m-HfO2, Y-Y pair (Y_{Hf}–Y_{Hf}), -1 charge state, S = 1/2, symmetry close to C1 by DD-PBE0 on HSE06 geometries (remark: a lower, rearranged state exists) -> sum of Hf atomic spin populations -0.02 electrons, sum of O atomic spin populations 1.03 electrons, sum of Y atomic spin populations -0.01 electrons